DFT results

According to transition-state theory on HSE06-D3(BJ)//r2SCAN+rVV10, the reaction [C11H19O2]* + Mo(CO)6 → [C11H19O2]Mo(CO)5* + CO at a full inhibitor layer of 2,2,6,6-tetramethyl-3,5-heptanedione (enol) (bound by Hthd + OH* → C11H19O2* + H2O; 1.4 per nm²) on non-crystalline SiO$_2$ with 4.1 surface OH groups per square nanometer (1.45 nm² cell, gas at 10 Pa) (remark: not checked against measurements; an unconfirmed saddle; one patch of a glass that a learned potential made; the reference layer relaxed to a lower form; the slab has a lower form; with estimated vibrations) has a log10 of the first-order rate constant for reaction of the adsorbed species, in s⁻¹, at 250 °C of -8.1.